Simulation summary

DFT-HSE06 run on Hg2GeTe4 in Fmm2 finished: electron effective mass m* = 0.11 m_e
PET-OMat-S (machine-learned potential) run on Zr3NbS8 in R-3m, neutral S vacancy (next to 1 Nb and 2 Zr), 24-atom cell, from the pure elements (remark: doubtful: it includes the strain energy of another functional's geometry) finished: ΔE_f = 2.88 eV
DFT-r2SCAN run on YIn6GaN8 in P-42m, neutral Li interstitial, 32-atom cell finished: calculated widest band gap in the vicinity of the Fermi level = 0.696 eV, calculated highest occupied to lowest unoccupied eigenvalue gap = 0.000 eV
DFT-r2SCAN run on Cd2 K2 S1 Te2 in C2/m, monoclinic, Cl_S center, 1 in every 4 substituted finished: cell length a = 14.58 Å, unit-cell parameter b = 4.694 Å, c-axis length = 8.174 Å, avg. dopant–NN distance (2 neighbors) = 2.757 Å, volumetric strain based on volume per atom = 1.274 %